Crystal	Symmetry	Case	Functional	E<sub>vac</sub> − E<sub>CBM</sub> [eV]
triclinic In<sub>2</sub>SiS<sub>3</sub>	No. 2	isolated sheet, layer count 2	MS0	2.81